Simulation summary

second intermediate in the aqueous cleavage of the Si-N bond of Si(NH2)3-NHSi(OH)3 (a cluster model of silicon nitride) by acid hydrolysis with H3O⁺, 3 further explicit waters, etchant at 1 mol/L, associative path; at this point: adduct
functional: B3LYP-D4/C-PCM
Si-N distance (bond to the leaving group): 1.754 Å
Si-O distance (new bond): 1.795 Å
angle between the new bond and the bond to the leaving group: 90 degrees

F-Si(100) surface (2×1, 1 F on each dimer atom), etch step (*Si)2(*SiF)CF + HF(g) → (*Si)(*SiF)CHF + *SiF (HF breaking the C-Si back bond; C in place of the reacting Si atom), supercell cross-section 1.18 nm²
functional: HSE06-D3(BJ)//r2SCAN+rVV10 with a ωB97M-V cluster correction
remark: not checked against measurements
adsorption energy before reaction (negative if bound): -0.35 eV
reaction energy (from the separated reactants to the product): -0.92 eV

deprotonation of C3H5N2⁺ to C3H4N2 and H⁺ in aqueous solution, ligand, in any protonation state: pyrazole
functional: ωB97M-V/SMD//B3LYP-D4 with 12 explicit outer waters
remark: the method's mean absolute error on like measurements is 1.1 log units; a structure keeps a stray imaginary mode
pKa at 25 °C: 2.6
standard Gibbs energy of reaction at 25 °C: 14.7 kJ/mol

hexagonal ruthenium (Ru) (P63/mmc), Br–vacancy complex, equilibrated vacancies, P_HBr = P_H2 = 1 bar, provided no compound phase forms
functional: r2SCAN
remark: not checked against measurements
log10 of the solubility in Br atoms per host atom (100 °C): -66.7
log10 of the solubility in Br atoms per host atom (400 °C): -38.8
log10 of the solubility in Br atoms per host atom (800 °C): -25.8

a-Al2O3 slab with 7.2 surface OH per nm², H2 adsorbed on a full inhibitor layer of ethanethiol (bound by EtSH + OH* → C2H5S* + H2O; 4.5 per nm²), simulation cell cross-section 1.11 nm²
functional: HSE06-D3(BJ)//r2SCAN+rVV10
remark: r2SCAN+rVV10 missed its lab check on layers' densities and losses; one patch of a glass that a learned potential made; the slab has a lower form
molecular adsorption energy (negative if bound): -0.06 eV

cubic tantalum (Ta) (Im-3m), freestanding 1.4 nm (110) film, 6 ML thick
functional: RPBE on rescaled r2SCAN geometries
density of states at the Fermi level: 1.31 states/(eV atom)

gaseous TaI4, name: tantalum tetraiodide
functional: r2SCAN-D4//ωB97X-D3(BJ)
remark: not checked against measurements
vertical ionization energy: 6.53 eV
adiabatic ionization energy: 6.55 eV
adiabatic electron affinity: 2.37 eV

isolated system of one neutral potassium atom and one neutral scandium atom, lowest electronic state identified
functional: scalar-relativistic r2SCAN
highest occupied orbital energy (1.8 Å apart): -2.52 eV
highest occupied orbital energy (2 Å apart): -2.78 eV
highest occupied orbital energy (2.2 Å apart): -2.93 eV
highest occupied orbital energy (2.4 Å apart): -2.88 eV
highest occupied orbital energy (2.6 Å apart): -2.73 eV
highest occupied orbital energy (2.8 Å apart): -2.55 eV

bare W(110) slab, reaction [C4H3N]H* + Hf(NMe2)4 → [C4H3N]Hf(NMe2)3* + HNMe2 (Hf(NMe2)4 = tetrakis(dimethylamido)hafnium) at a full inhibitor layer of pyrrole (bound by pyrrole → C4H4N* + ½ H2; 4.7 per nm²), 1.48 nm² surface unit cell, gas-phase pressure of 10 Pa
functional: transition-state theory on optB88-vdW//r2SCAN+rVV10
remark: not checked against measurements; an unconfirmed saddle; with estimated vibrations
log10 of the net rate per site in s⁻¹, ignoring competing reactions (150 °C): -9.1
log10 of the net rate per site in s⁻¹, ignoring competing reactions (250 °C): -8.6
log10 of the net rate per site in s⁻¹, ignoring competing reactions (350 °C): -8.3

gaseous MoCpH(CO)2⁺, cation of: dicarbonyl(cyclopentadienyl)hydridomolybdenum
functional: ωB97M-V//ωB97X-D3(BJ)
ground-state spin multiplicity: 2

1,2,4-triazole adsorbed on Co(0001), with a full layer of H in fcc hollows, 1.19 intact molecules per nm²
functional: r2SCAN+rVV10
remark: not checked against measurements
adsorption energy (negative if bound): -0.42 eV

gaseous InCl2(NEt2)⁻, doublet, anion of: dichloro(diethylamido)indium
functional: ωB97X-D3(BJ)
Hirshfeld charge on the In atom: 0.27 e
Hirshfeld charge on each Cl atom: -0.42 e
Hirshfeld charge on the diethylamido ligand: -0.43 e
Hirshfeld spin population on the In atom: 0.64
Hirshfeld spin population on each Cl atom: 0.08
Hirshfeld spin population on the diethylamido ligand: 0.19

cubic cobalt disilicide (CoSi2) (Fm-3m), fluorite structure, [111] tension at a constant hydrostatic pressure of 8 GPa, other stress components relaxed, stress and strain relative to the hydrostatic state
functional: r2SCAN
remark: the structure may change to another form before the highest stress; past the first instability in r2SCAN
strain enthalpy (at 25% tensile strain): 366.2 meV/atom
strain enthalpy (at 27.5% tensile strain): 433.1 meV/atom
strain enthalpy (at 30% tensile strain): 502.2 meV/atom
strain enthalpy (at 32.5% tensile strain): 572.4 meV/atom
strain enthalpy (at 35% tensile strain): 641.3 meV/atom

anatase TiO2(001) hydroxylated to 4.7 terminal OH groups/nm², O atom (in C2F3O2; bonded to C, and to Ti of the surface) of the adsorbed product of the step OH* + CF3COOH → O2CCF3* + H2O, adsorbed at an areal density of 0.78/nm²
functional: r2SCAN+rVV10
remark: the real surface's full reconstruction is left out; the product may have lower forms
bond length O-C: 1.29 Å
bond length O-Ti (to the surface): 1.89 Å
height above the adsorbate-free surface's top heavy atom: 0.2 Å

thermal RhSi ALD (first pulse: [RhCl(PF3)2]2, second pulse: Si2H6, substrate: Si-terminated RhSi(011), prototype: MnP, axes: b < a < c), doses: 10 Pa for 2 s then 100 Pa for 10 s, with 5 s purges
functional: a mean-field microkinetic model on rev-vdW-DF2 (worse than guessing on published processes)
remark: this model missed its lab check; growth from the precursor alone may be false; some by-products' volatility is assumed; saturation is unsure, as dense layers rebuild the surface; unlimited, CVD-like growth from an endless supply of gas; the amount may depend on the film's assumed reach
net Rh growth per cycle (400 °C): 32 atoms/nm²
net Si growth per cycle (400 °C): 43 atoms/nm²

insertion reaction Al(CH3)2Cl + SiH2 → Al(SiH2Cl)(CH3)2 in the gas phase
functional: PW6B95-D3(BJ)//ωB97X-D3(BJ)
remark: the same calculation in ωB97M-V missed its lab check on activation energies
transition-state enthalpy at 298 K (relative to the separated reactants, singlet path, step 2 of 2): -150.6 kJ/mol

polar orthorhombic (Pca21) Hf0.5Zr0.5O2 with Nb on 12.5% of the cation sites and N on 6.25% of the anion sites, stress-free, one quasi-random Hf14Zr14Nb4O60N4 cell, uniform polarization reversal with oxygen crossing the cation planes, through Pbcm
functional: r2SCAN
remark: the same calculation in r2SCAN+rVV10 missed its lab check; real films switch at far lower fields
intrinsic coercive field from the path's steepest slope (forward): 15.2 MV/cm
intrinsic coercive field from the path's steepest slope (backward): 15.1 MV/cm

surface reaction CH3NHCH_ads → CH3NHC_ads + H_ads on single-crystal Rh(111)
functional: rev-vdW-DF2
remark: not checked against measurements
reaction energy (each species adsorbed separately): -0.47 eV

InGaZnO4 quenched into the amorphous state at 270 K ps⁻¹, O atom (bonded to 1 In, 1 Ga and 1 Zn; 2.57 Å from the defect) at an O vacancy holding one H (charge -1; as H on metal; the missing O was bonded to 2 In, 1 Ga and 1 Zn; nearest metals Ga at 1.8 Å, Zn at 1.9 Å, In at 2.3 Å, In at 3.5 Å and In at 3.6 Å)
functional: r2SCAN
remark: not checked against measurements; a learned potential made the glass; metals trap two of the electrons, and in HSE06 such forms are almost never as stable as charge +1; includes a lasting rearrangement of the glass; without the cell's charged background, about 0.2 eV higher per unit of positive charge; with the core hole its sign may differ
initial-state O 1s binding-energy shift (relative to its element's mean in the defect-free film): 0.15 eV
initial-state O 1s binding-energy shift (relative to the same atom without the defect): 0.24 eV

a-SiO2 on monolayer MoS2, O dangling bond (backed by one Si) (charge +1; 0.3 Å into the amorphous SiO2 from the interface; nearest its centre are O at 0.0 Å, S at 1.6 Å and Si at 1.7 Å) in a stack
functional: PBEsol on HSE06+D3(BJ) geometries
remark: atoms' shifts narrowly missed their lab check; one small model of the interface; atoms move off their sites
initial-state Si 2p binding-energy shift caused by the defect (one atom 4.2 Å from the defect's centre): 0.53 eV

amorphous In-Ga-Zn-O (In:Ga:Zn = 2:1:1), Zn atom (neighbours O at 1.95, 2.03 and 2.05 Å; H at 1.65 Å; nearest metal Zn at 2.97 Å; 1.65 Å from the defect) at an O vacancy holding one H (charge +1; as H on metal; the missing O was bonded to 1 In, 1 Ga and 1 Zn; nearest metals Zn at 1.7 Å, In at 2.1 Å, Ga at 2.5 Å, Ga at 3.0 Å and Zn at 3.6 Å)
functional: r2SCAN
remark: not checked against measurements; a learned potential made the glass; includes a lasting rearrangement of the glass; without the cell's charged background, about 0.2 eV higher per unit of positive charge; with the core hole its sign may differ
initial-state Zn 1s binding-energy shift (relative to its element's mean in the defect-free film): 0.60 eV
initial-state Zn 1s binding-energy shift (relative to the same atom without the defect): 0.55 eV

beta-silicon carbide, Gd_C center, defect charge +3, Gd in a relaxed off-site position, scattering by free carriers excluded, 1e20 defects per cm³
functional: r2SCAN + T-matrix and Boltzmann transport
remark: this method missed its lab check on dopants that give free carriers; may not be converged in the phonon mesh
lattice thermal conductivity at 300 K (with only the defect's mass change): 177 W/(m K)

cubic ScAu (Pm-3m), structure optimized with r2SCAN
functional: r2SCAN + SOC
remark: the lattice has imaginary phonons at 295 K in one or more functionals
mean Fermi velocity: 6.34 ×10⁵ m/s

free-standing (110) slab of monoclinic (P21/c) HfO2 with 8 cation layers, uncapped, biaxial strain: -3%
functional: LDA on r2SCAN+rVV10 geometries
remark: not checked against measurements
surface energy (mean of both faces, relative to the equally strained crystal): 1.9 J/m²
energy relative to the bulk monoclinic (P21/c) phase without strain: 559.6 meV per cation
energy of the equally strained crystal that it was cut from relative to the bulk monoclinic (P21/c) phase without strain: 38.4 meV per cation
magnitude of the difference between its faces' vacuum levels: 0.00 eV

aqueous half-reaction [Sn(OH)(H2O)5]³⁺ + 2 e⁻ ⇌ [Sn(OH)(H2O)3]⁺ + 2 H2O
functional: DLPNO-CCSD(T)/CBS//B3LYP-D4 plus ωB97M-V/SMD solvation with no outer waters and a literature proton hydration energy
remark: the same calculation in ωB97M-V/SMD missed its lab check; the method's mean absolute error on like measurements is 0.29 V
standard reduction potential vs SHE: 0.92 V

a shorted capacitor of wurtzite Al0.67Sc0.33N (0001) between Al(111) electrodes, 8 cation planes thick, ordered alloy with zigzag chains of the rarer cation, fcc Al strained to fit the film, abrupt single-domain model, with 1/3 N removed and 1/3 O added for each outermost cation at its top interface, polarized toward the top interface
functional: HSE06 band edges on the r2SCAN+rVV10 line-up
remark: this method missed its lab check; an electrode reconstructed
electron barrier (interface that the polarization points away from): 1.26 eV
electron barrier (interface that the polarization points toward): 0.78 eV
hole barrier (interface that the polarization points away from): 2.88 eV
hole barrier (interface that the polarization points toward): 3.36 eV

gas-phase reaction Al(CH3CH(CH2)CH3)2(Me-amd) → Al(CH3CH(CH2)CH3)(Me-amd)(CH3) + CH3CHCH2, Me-amd: N,N'-dimethylacetamidinate
functional: transition-state theory on ωB97M-V//PBE0-D3(BJ) with Lindemann falloff
remark: this method missed its lab check on main-group rates
log10 of the rate constant in s⁻¹ (300 °C, in 100 Pa of N2): -7.2

gaseous Ga(AsH3)⁻, triplet, anion of: (arsine)gallium
functional: r2SCAN-D4//ωB97X-D3(BJ)
remark: the singlet is spin-contaminated, so the true gap is probably about twice this
electronic energy of the singlet relative to the triplet: 0.12 eV

pristine (100) surface of TiN, reaction [C6H6N]* + Zr(NMe2)4 → NMe2* + [C6H6N]Zr(NMe2)3* (Zr(NMe2)4 = tetrakis(dimethylamido)zirconium) at a full inhibitor layer of aniline (bound by aniline → C6H6N* + ½ H2; 4.5 per nm²), less one molecule per cell,, simulation cell cross-section 1.78 nm²
functional: r2SCAN+rVV10
remark: not checked against measurements; an unconfirmed saddle
transition-state energy (relative to the separated reactants): 0.72 eV
activation barrier (from the adsorbed state): 1.49 eV

gaseous ZrCl2(NH2)2⁺, doublet, cation of: diamidodichlorozirconium
functional: ωB97X-D3(BJ)
Hirshfeld charge on the Zr atom: 0.85 e
Hirshfeld charge on each Cl atom: -0.10 e
least positive Hirshfeld charge on one amido ligand: 0.16 e
most positive Hirshfeld charge on one amido ligand: 0.18 e
Hirshfeld spin population on the Zr atom: -0.07
Hirshfeld spin population on each Cl atom: 0.00

freestanding (001)-oriented tetragonal ZrO2 (P42/nmc) thin film with a thickness of 6 cation layers, top and bottom surfaces each with 4 H2O added per 26 Å², Miller indices of the 3.6 × 3.6 × 5.2 Å cell
functional: r2SCAN on r2SCAN+rVV10 geometries
remark: not checked against measurements; it may have no barrier to the lower form; only metastable
energy relative to the bulk monoclinic (P21/c) phase and free H2O at 0 K: -134.0 meV per cation

the gas-phase dissociative ionization e⁻ + AlMeBr → AlBr⁺ + CH3 + 2 e⁻
functional: B2GP-PLYP-D3(BJ)//ωB97X-D3(BJ)
remark: not checked against measurements
thermochemical threshold energy at 0 K: 10.39 eV